Calculated properties

Q: What does r2SCAN+rVV10 give for trigonal Cd3Cu2I18Mg5 (P321, #150)?
A: The ρ_calc is 5.17 g/cm³, the energy above the lowest-energy combination of other phases is 47 meV/atom and the cohesive energy per atom is 2.56 eV per atom.

Q: What does DFT-r2SCAN give for tetragonal Ag2MgS4Sn (I-4, #82)?
A: The magnetic moment per atom is 0.0 μB per atom.

Task: estimate the anisotropic Eliashberg theory in r2SCAN result for tetragonal Ho4Sb3 (I4/mmm, #139).
Answer: anisotropic Migdal–Eliashberg critical temperature T_c calculated with r²SCAN 0.8 K

Task: estimate the DFT-r2SCAN result for orthorhombic AsLiSiTe (Pca2_1, #29).
Answer: bulk modulus B 34 GPa